Computed values

N incorporated on the O sublattice (NO) in HgTiO₃ [No. 148] was studied in r2SCAN+rVV10, against HSE06's band edges, where its E_peak of the acceptor emission equals 1.08 eV and its classical carrier capture barrier ΔEb equals 0.43 eV. Within the study of a defect (r2SCAN, against HSE06's band edges, with one trapped carrier's self-interaction removed), Ca incorporated on the La sublattice (CaLa) in La₂TeO₆ [No. 19] is found to have an E_peak of the acceptor emission of 2.46 eV and a defect formation energy (DFE) with EF at the center of the band gap, under defect-favoring growth conditions of 0.31 eV. Te on I's site in KSr4P2I3 [P-3m1] was studied in the study of a defect (r2SCAN, against HSE06's band edges, with one trapped carrier's self-interaction removed), where its E_peak of the acceptor emission equals 1.65 eV and its defect formation energy (DFE) with EF at the center of the band gap, under defect-favoring growth conditions equals 0.14 eV.